Computed values

Q: What does DFT (PBEsol) give for trigonal Li2PdCu9 [P-3m1]?
A: The speed of sound (longitudinal, polycrystalline) is 4.849 km/s, the transverse acoustic velocity vT in polycrystalline form is 2.358 km/s and the Debye characteristic temperature from elastic data is 347.2 K.

Q: What does SevenNet-0 (machine-learned potential) give for cubic Rb2NaZnF6 [Fm-3m]?
A: The speed of sound (longitudinal, polycrystalline) is 3.976 km/s, the transverse acoustic velocity vT in polycrystalline form is 2.133 km/s and the Debye characteristic temperature from elastic data is 280.8 K.